According to r2SCAN meta-GGA, LaPtIn in Pnma has a ΔE_f of -1.09 eV/atom.
According to r2SCAN meta-GGA, Ca3Mg7Cu4 in C2/m has an average QTAIM atomic volume of Ca of 15.7 Å^3, an average QTAIM atomic volume of Mg of 12.2 Å^3 and an average QTAIM atomic volume of Cu of 43.4 Å^3.
At the r2SCAN meta-GGA level, double perovskite Ba2DyOsO6 shows a cell volume per atom of 14.7 Å³/atom.
According to r2SCAN+rVV10, La5Y3Se8 in R-3m has a 5d orbital population per La atom (occupied states) of 2.2, a 4f orbital population per La atom (occupied states) of 0.2, a normalized first moment of the occupied La 4f projected density of states about E_F of -2.25 eV, a 4d orbital population per Y atom (occupied states) of 2.1, a 4p orbital population per Se atom (occupied states) of 4.5 and a normalized first moment of the occupied Se 4p projected density of states about E_F of -4.75 eV.
At the r2SCAN+rVV10 level, La6Sb3AsSe2 in C2/m shows a calculated energy band gap of 0.00 eV.
According to r2SCAN meta-GGA, Ac2Pd2Au in Cmmm has a ΔE_f of -0.88 eV/atom.
At the r2SCAN meta-GGA level, VFeCoSn in F-43m shows a real part of the relative permittivity at 633 nm of -0.07 and an ε″(633 nm) of 25.
According to r2SCAN shifted to the HSE06 gap, CsSrScF6 in Imma has a direct-transition absorption onset at α = 1 × 10⁴ cm⁻¹ of 8.61 eV, a calculated absorption threshold measured from the band-gap energy of 0.16 eV, a direct-transition absorption onset at α = 10 × 10⁴ cm⁻¹ of 9.24 eV, a 589 nm absorption coefficient due to k-conserving transitions of 0.00 per μm and an ideal solar conversion efficiency of a 0.5 micron thick PV cell without phonon-assisted absorption of 0.0 %.
At the r2SCAN meta-GGA level, LiCaP in Pnma shows a 3p orbital population per P atom (occupied states) of 5.0 and an occupied P 3p band center relative to the valence band maximum of -1.70 eV.
According to r2SCAN meta-GGA, Y5In3Al in P63/mcm has a 3p orbital population per Al atom (occupied states) of 2.0 and a normalized first moment of the occupied Al 3p projected density of states about E_F of -2.02 eV.
According to r2SCAN meta-GGA, K2Cd(N3)4 in C2/m has a distance to the convex hull of 208 meV per atom, a cohesion energy of 3.92 eV/atom and a calculated density of 2.49 g/cm^3.
According to r2SCAN+rVV10, C5H5Ag2Cl2NS in P21/c has an electron effective mass along the a axis of 3.0 m₀, an out-of-plane (⊥ ab) electron effective mass m* of 8.3 m₀ and a m_e* along b of 26 m₀.
According to r2SCAN meta-GGA, Ba2AgAl3Sn4 in P-4m2 has an average QTAIM atomic volume of Ba of 28.2 Å^3, an average QTAIM atomic volume of Ag of 24.4 Å^3, an average QTAIM atomic volume of Al of 16.7 Å^3 and an average QTAIM atomic volume of Sn of 35.3 Å^3.
According to r2SCAN+rVV10, Ag2PTeSe4 in P1 has a plasma energy ħω_p of 1.94 eV, a √⟨v_F²⟩ of 5.65 ×10⁵ m/s, an electrical resistivity times electron MFP of 78.0 ×10⁻¹⁶ Ω m², a lowest free-carrier plasma energy of 0.38 eV, a plasma frequency along the direction where it is highest of 3.26 eV and a ρ × λ (best axis) of 27.9 ×10⁻¹⁶ Ω m².
According to r2SCAN+U, NiCr15O24 in R3 has an average QTAIM charge of Ni of 1.36 e, an average QTAIM charge of Cr of 1.88 e and an average QTAIM charge of O of -1.23 e.
At the r2SCAN meta-GGA level, Zr2MnAl in P4/mmm shows a 450 nm reflectance of 49 %, a 550 nm reflectance of 51 %, a 633 nm reflectance of 63 % and a 650 nm reflectance of 65 %.
According to r2SCAN+rVV10, K2YUS4 in P2/m has a plasma energy ħω_p of 1.05 eV, a √⟨v_F²⟩ of 3.39 ×10⁵ m/s, an electrical resistivity times electron MFP of 159 ×10⁻¹⁶ Ω m², a lowest free-carrier plasma energy of 0.59 eV, a plasma frequency along the direction where it is highest of 1.53 eV and a ρ × λ (best axis) of 80.8 ×10⁻¹⁶ Ω m².
According to r2SCAN meta-GGA, Sc7Ga2Te2 in Imm2 has a calculated energy band gap of 0.00 eV.
According to r2SCAN+rVV10, C6H15BrN3NaO3 in P31c has a conduction-band effective mass of 0.58 m₀.
According to r2SCAN+U, K3PuO4(OH)2·2H2O in P21/c has a minimum O–H interatomic distance of 0.97 angstrom, a minimum Pu–O interatomic distance of 1.86 angstrom and a minimum K–O interatomic distance of 2.70 angstrom.
At the r2SCAN meta-GGA level, EuCo2As2 in I4/mmm shows a magnitude of e²qQ/h at the Co site of 26.4 MHz, a highest pure quadrupole resonance frequency of cobalt of 5.65 MHz, an As-site V_zz of 12.3 ×10²¹ V/m², an EFG asymmetry parameter η at the As site of 0.00, a magnitude of e²qQ/h at the As site of 92.6 MHz and a highest pure quadrupole resonance frequency of arsenic of 46.3 MHz.
At the r2SCAN meta-GGA level, potassium pyrotellurite in P21/c shows a hole effective mass along [010] of 2.0 m₀, a m*_h (∥ [101]) of 2.2 m₀ and a hole effective mass at 20° from [10−1] of 4.2 m₀.
At the r2SCAN meta-GGA level, MnCoAs in P-62m shows a real part of the relative permittivity at 633 nm of 3.0 and an ε″(633 nm) of 21.
At the r2SCAN+rVV10 shifted to the HSE06 gap level, RuHBr4 in C2/c shows a refractive index (589 nm, 27° from c) of 1.67, a n(589 nm, E nearly ⊥ ac) of 2.42 and a principal refractive index at 589 nm (31° from a) of 2.43.